## MgZn₄S₃Te₂ (R3m)
HSE06 results
ΔEf: -0.82 eV/atom

## Co₂NiAl₃ (P4/mmm)
MACE-MPA-0 (machine-learned potential) results
ΔEf: -0.62 eV/atom